- Sc_ad on free-standing ML 2H-MoSe₂: HSE (remark: the defect holds the carrier little better than the perfect sheet does; the same atoms are lower as another defect; such values missed their lab check) transition level above valence band (0/-1) 2.10 eV, transition level below conduction band (0/-1) -0.13 eV, transition level relative to the vacuum level (0/-1) -3.62 eV
- zirconium silicate [No. 141], Moᵢ: HSE (remark: a lower state may be missing; less sure for a partly filled d or f shell; the host's gap may be too narrow; this method missed its lab check) transition level above valence band (0/-2) 5.52 eV, transition level below conduction band (0/-2) 0.93 eV
- hafnon (hafnium silicate), Re(Hf): r2SCAN with HSE06 band edges (remark: spin-orbit coupling matters here, and is left out; less sure for a partly filled d or f shell; the carriers may be the host's own; a charge may not be stable; the host's gap may be too narrow) transition level above valence band (-2/-3) 6.56 eV, transition level below conduction band (-2/-3) 0.69 eV
- normal spinel magnesium aluminate, Pd(Mg): HSE (remark: less sure for a partly filled d or f shell; the host's gap may be too narrow) transition level above valence band (+1/0) 2.27 eV, transition level below conduction band (+1/0) 4.91 eV, transition level above valence band (0/-1) 4.13 eV, transition level below conduction band (0/-1) 3.06 eV, transition level above valence band (-1/-2) 6.13 eV, transition level below conduction band (-1/-2) 1.05 eV
- w-aluminum nitride, nearest-neighbor Ca(Al)–Va(Al) pair, overall spin moment 1 μB when the defect charge is -1, 2 μB when it is -2, metastable arrangement when it is -1: DD-r2SCAN (remark: may be a broken-symmetry spin state; the pair isn't bound at some charges) transition level above valence band (-1/-2) 2.67 eV, transition level below conduction band (-1/-2) 3.98 eV
- Ir atom inserted into amorphous GeO₂, ensemble mean over amorphous models, lowest-energy site in each: HSE06 on r2SCAN geometries (remark: not checked against measurements; a learned potential made the glass) transition level above valence band (+3/+2) 1.59 eV, transition level above valence band (+2/+1) 1.99 eV, transition level above valence band (+1/0) 3.31 eV, transition level above valence band (0/-1) 3.66 eV
- Ir atom inserted into amorphous Y₂O₃, ensemble mean over amorphous models, lowest-energy site in each: r2SCAN+rVV10 on r2SCAN geometries (remark: not checked against measurements; a learned potential made the glass) transition level above valence band (+3/+2) 1.08 eV, transition level above valence band (+2/+1) 1.77 eV, transition level above valence band (+1/-1) 2.86 eV
- Ga7AlAs8 [F-43m], interstitial Mn, an ordered alloy: DD-RSH-CAM (remark: a lower state may be missing; spin-orbit coupling matters here, and is left out; less sure for a partly filled d or f shell; this method missed its lab check) transition level above valence band (+2/+1) 1.43 eV, transition level below conduction band (+2/+1) 0.27 eV